Ti4CSb2 [I4/mmm], (001) surface, 14.0 Å film by DFT-r2SCAN => N(E) within ~0.2 eV of EF 0.896 states/eV per atom
Al2S3, sheet by DFT-PBEsol => E_vac − E_VBM 6.90 eV
C1 N1 Nb2 (100) [Imm2, orthorhombic], 6.0 Å thick layer by PET-OMAD-S (machine-learned potential) => surface energy σ 2.79 J m⁻²
S6 Y5 [C2/m, monoclinic] by DFT-PBEsol => formation energy from the elements -2.18 eV atom⁻¹
Ta5Mo4Co, (110) film, about 9 Å thick, with Ni for the outermost Co by DFT-r2SCAN => N(E) within ~0.2 eV of EF 0.723 states/eV per atom
NbVN2 [Imm2], (100) surface, 7.1 Å film by DFT-PBEsol => E_vac − EF 4.04 eV
ordered PtS0.5Se1.5 [Pm, monoclinic], 2D form, 1 layer thick by r2SCAN+rVV10 => calculated energy gap 1.55 eV
Ir1 Ni1 (10-10) [R-3m, rhombohedral], 6.1 Å thick layer by rev-vdW-DF2 (remark: doubtful: it includes the strain energy of another functional's geometry) => surface energy σ 2.83 J m⁻²